DFT results

We ran r2SCAN on pyrochlore Ru2Cd2O7 and found that its stabilisation energy of spiral magnetic order with respect to the lowest-energy collinear order is 0.0 meV per magnetic atom, its spin-spiral rotation angle per unit length is 0 ° per nm and its deviation from collinearity of the nearest mutually rotated spins in the spin spiral is 0.00 °.